At the PBEsol on HSE06 geometries level, Al-site Si paired with the O vacancy in corundum (aluminum(III) oxide) (charge 0, spin 1/2, about C1 symmetry, nucleus: Al with 5 O at 1.87 to 2.05 Å, 3.11 Å from the atom with the most spin) (remark: this charge is never the stable one; the isotropic part lacks core polarization) shows an isotropic ²⁷Al hyperfine coupling a of 466 MHz and an axial ²⁷Al hyperfine coupling b (A∥ = a + 2b) of 16.4 MHz.